Computed values

## orthorhombic RbY₁₂Ge₁₀Te₂ (space group Cmmm)
r2SCAN meta-GGA results
mean atomic volume: 24.8 Å3/atom

## tetragonal La₂O₃ (space group P4̄m2)
r2SCAN meta-GGA results
net magnetization: 0.00 Bohr magnetons per atom